Calculated properties

Calculations on the reaction Sn-O-H* + InMe3 → Sn-O-InMe2* + CH4 (next cycle's ligand exchange; following O-H* + SnCl4 → O-SnCl3* + HCl and then O-SnCl3* + H2O → O-SnCl2(OH)* + HCl and then O-SnCl2(OH)* + H2O → O-SnCl(OH)2* + HCl and then O-SnCl(OH)2* + H2O → O-Sn(OH)3* + HCl; the grafted Sn is bonded to one O and one OH of the surface) on α-cristobalite SiO2(101) with 4.9 single silanols per nm² (1.63 nm² cell) with r2SCAN+rVV10 (remark: other bonds change too; the starting surface has a lower form) yield a zero-point correction to the activation barrier (from the adsorbed state) of -0.09 eV, a zero-point correction to the transition-state energy (relative to the separated reactants) of -0.04 eV and a zero-point correction to the reaction energy (from the separated reactants to the separated products) of 0.04 eV. Calculations on the etch step (*Ge)3GeF + HCl(g) → (*Ge)2GeClF + *GeH (HCl breaking the Ge-Ge back bond) on Ge(111) with one F on each top Ge atom (surface unit cell of 1.25 nm²) with r2SCAN+rVV10 yield a zero-point correction to the activation barrier (from the adsorbed state) of -0.09 eV, a zero-point correction to the transition-state energy (relative to the separated reactants) of -0.05 eV, a zero-point correction to the adsorption energy before reaction of 0.04 eV and a zero-point correction to the reaction energy (from the separated reactants to the product) of 0.05 eV. Calculations on the etch step (*Si)(*SiF)2SiF + NH3(g) → (*Si)(*SiF)2Si(NH2) + HF(g) (NH3 replacing F) on F-terminated Si(110) (one F per surface Si atom) (1.25 nm² supercell) with r2SCAN+rVV10 yield a zero-point correction to the activation barrier (from the adsorbed state) of -0.01 eV, a zero-point correction to the transition-state energy (relative to the separated reactants) of 0.12 eV, a zero-point correction to the adsorption energy before reaction of 0.13 eV and a zero-point correction to the reaction energy (from the separated reactants to the separated products) of -0.04 eV. With r2SCAN+rVV10, we obtain for the etch step CHF3(g) → CHF2 (on 1 Ge) + F (on 1 Si) (CHF3 breaking its C-F bond) on unpassivated Si0.5Ge0.5(100), p(2×2) buckled-dimer reconstruction (1.22 nm² supercell) (remark: one random arrangement of the alloy) a zero-point correction to the activation barrier (from the adsorbed state) of -0.04 eV, a zero-point correction to the transition-state energy (relative to the separated reactants) of -0.03 eV, a zero-point correction to the adsorption energy before reaction of 0.01 eV and a zero-point correction to the reaction energy (from the separated reactants to the product) of -0.01 eV. With r2SCAN+rVV10, we obtain for the etch step *HfF4 + HF(g) → *HfF4-F + H (on 1 O), where F is shared with Hf (HF splitting its H-F bond) on amorphous HfO2 surface with an F coverage of 6.7 nm⁻² (Hf site, CN = 7, starting bonds (Å): O 1.96/2.03/2.03, F 2.16/2.18/2.25/2.43, cell 1.19 nm²) (remark: one patch of a glass that a learned potential made; one site of one small amorphous model; the saddle covers only a later part of the step; the surface is metastable, as it has a lower form) a zero-point correction to the activation barrier (from the adsorbed state) of 0.05 eV and a zero-point correction to the transition-state energy (relative to the separated reactants) of 0.11 eV. Calculations on the ligand transfer F* + Al(CH3)3 → CH3* + AlF(CH3)2, which hands CH3 to a top Al atom (originally bonded to 3 O and 3 F; already with 1 CH3 in place of as many F) on fluorinated α-Al2O3(0001) with 15.3×10¹⁴ F/cm² (surface unit cell of 1.37 nm²) with r2SCAN+rVV10 (remark: other bonds change too) yield a zero-point correction to the activation barrier (from the adsorbed state) of -0.02 eV and a zero-point correction to the transition-state energy (relative to the separated reactants) of 0.00 eV. Calculations on the reaction H2O → OH* + H* (dissociative adsorption) on anatase TiO2(101), bare (1.16 nm² surface cell) with r2SCAN+rVV10 yield a zero-point correction to the activation barrier (from the adsorbed state) of -0.13 eV, a zero-point correction to the transition-state energy (relative to the separated reactants) of -0.03 eV, a zero-point correction to the adsorption energy before reaction of 0.10 eV and a zero-point correction to the reaction energy (from the separated reactants to the product) of 0.04 eV.